Simulation summary

bare θ-TaN(0001), ending in Ta, surface Ta atom (bonded to 3 N, and to O and C of the adsorbate; level with the adsorbate-free surface's top heavy atom; Ta-N 2.22 to 2.27 Å, Ta-adsorbate O 2.09 Å, Ta-adsorbate C 2.36 Å) beside reacted acetic acid (split into C2H3O (on Ta), O (on Ta) and H (on Ta)), adsorbed at a surface density of 1.12 × 10¹⁴ per cm² by r2SCAN on r2SCAN+rVV10 geometries (remark: the surface is metastable, as it has a lower form; other products may be lower) → Bader charge of Ta (ground state) 1.42 e, Bader charge of Ta (with the core hole, counting its charge) 0.85 e